BiI₂O₂Y (#99) by r²SCAN+D3(BJ) => calculated lowest direct band-gap energy E_dir 2.695 eV
Cd₅S₄Te (#119), (1 0 0) surface, d_slab = 8.5 Å by r²SCAN+rVV10 => calculated lowest direct band-gap energy E_dir 1.374 eV; vs experiment: CdS0.8Te0.2 (alloy, wurtzite, P63mc): optical gap 2.0 eV (film, direct allowed transition, optical transmission)
AtCaF (#129) by HSEsol => calculated lowest direct band-gap energy E_dir 4.029 eV
Cs₂O₆PdTe (#164), (112̄0) surface, d_slab = 12.8 Å by HSE12s => calculated lowest direct band-gap energy E_dir 3.774 eV
Ba₃Bi₄In₂ (#12), (0 1 0) surface, d_slab = 7.4 Å by DFT-r2SCAN => calculated lowest direct band-gap energy E_dir 0.417 eV
PbS2 (Pnnm), (001) surface, 10.9 Å film by DFT-HSE06 => calculated lowest direct band-gap energy E_dir 0.954 eV
GaAl2BP4 (P3m1), (11-20) surface, 9.2 Å film by DFT-r2SCAN => calculated lowest direct band-gap energy E_dir 1.387 eV
FFrO₂Se (#11), (0 1 0) surface, d_slab = 13.2 Å by r²SCAN+D3(BJ)-ATM => calculated lowest direct band-gap energy E_dir 3.921 eV
SrO (P63/mmc) by N12-SX => calculated lowest direct band-gap energy E_dir 4.098 eV; vs experiment: SrO (NaCl structure, Fm-3m): smallest direct gap 5.79 eV (2 K, at X)
InS₂Sc (#166), (112̄0) surface, d_slab = 7.4 Å by DFT-HSE06 => calculated lowest direct band-gap energy E_dir 2.188 eV
La2NBi (P4/nmm), (100) surface, 9.5 Å film by BLYP => calculated lowest direct band-gap energy E_dir 0.573 eV
Al₂O₆PbTi (#15), (0 0 1) surface, d_slab = 5.5 Å by DFT-HSE06 => calculated lowest direct band-gap energy E_dir 4.671 eV
AlAsIn₄Sb₄ (#44), (0 1 0) surface, d_slab = 9.0 Å by DFT-HSE06 => calculated lowest direct band-gap energy E_dir 1.214 eV
Nb₂Te₃ (#11), (0 1 0) surface, d_slab = 5.4 Å by DFT-HSE06 => calculated lowest direct band-gap energy E_dir 0.758 eV
Fe₂GeHf (#225) by TASK => calculated lowest direct band-gap energy E_dir 0.454 eV
HfS₄Ti (#12), sheet, 1-layer by HSE06+D3 => calculated lowest direct band-gap energy E_dir 1.286 eV
Al₃As₅BGa (#160), (112̄0) surface, d_slab = 5.8 Å by r²SCAN+D4 => calculated lowest direct band-gap energy E_dir 0.172 eV
Ca₂Cl₅Rb (#71), (1 0 0) surface, d_slab = 6.3 Å by HSE12 => calculated lowest direct band-gap energy E_dir 5.551 eV
AlIn₄P₂Sb₃ (#8), (0 1 0) surface, d_slab = 4.4 Å by DFT-HSE06 => calculated lowest direct band-gap energy E_dir 2.043 eV
BeHg₅Te₆ (#8), (0 1 0) surface, d_slab = 13.5 Å by HSEsol => calculated lowest direct band-gap energy E_dir 1.162 eV
LiNa₂PSe₄ (#82), (1 0 0) surface, d_slab = 7.1 Å by DFT-PBEsol => calculated lowest direct band-gap energy E_dir 1.889 eV
FePtSb₂Ti₂ (#122), (1 1 0) surface, d_slab = 8.5 Å by DFT-HSE06 => calculated lowest direct band-gap energy E_dir 0.764 eV
I₃Tl (#62), (0 1 0) surface, d_slab = 9.3 Å by DFT-PBEsol => calculated lowest direct band-gap energy E_dir 1.387 eV
K2NiF4-type Ca₂O₄Si (#139), (1 0 0) surface, d_slab = 3.6 Å by r²SCAN+D3(BJ) => calculated lowest direct band-gap energy E_dir 4.138 eV